Calculated properties

Formula, Space group, Theory, Energy of mixing from HfCl2Br2 and ZrCl2Br2 in the P2/c structure [meV/atom]
HfZrCl4Br4, P2, BEEF-vdW, -0.175